a-InGaZnO₄ cooled at a rate of 3 × 10¹² K/s, O atom (bonded to 4 In; 3.84 Å from the defect) at interstitial H (charge +1; as a hydroxyl; nearest metals In at 2.6 Å, Zn at 2.6 Å, In at 2.6 Å, Ga at 2.7 Å and Zn at 2.9 Å) by HSE06 on r²SCAN geometries (remark: such values missed their lab check; a learned potential made the glass; includes a lasting rearrangement of the glass) → ¹⁷O quadrupolar coupling constant C_Q 1.58 MHz